Computed values

crystal, system, method, remark, static isotropic electronic polarizability α_iso [Å³]
gaseous SnF2Cl2, name: dichlorodifluorotin, ωB97M-V without VV10//ωB97X-D3(BJ), not checked against measurements, 9.27